When MnB2 (P6/mmm) is measured, the saturation moment per atom is 0.0833 μB (AlB2 type, bulk magnetic measurements). According to PBEsol, manganese diboride (P6/mmm) has a magnetization M of 0.00 μB per atom.
At the r2SCAN level, Pr4Mg5Ge6 (Cmc21) shows a density ρ of 5.19 g/cc, a ΔE vs. competing phases of -19 meV/atom and an electronic density of states at the Fermi level N(E_F) of 0.09 per eV per atom.
At the diffusion Monte Carlo on cohesion (with LDA's fixed nodes, against r2SCAN+rVV10) level, aluminium thiophosphate (P-42c) shows a diffusion Monte Carlo correction to the cohesive energy of -0.12 eV atom⁻¹.
According to r2SCAN, IrLa2O6 (P212121) has a theoretical E_g of 0.96 eV.